DFT results

Within DFT-PBE, hexagonal SiO₂ (P6₂22) (remark: doubtful: it includes the strain energy of another functional's geometry) is found to have an energy per atom referenced to the C2221 structure of 9.06 meV per atom.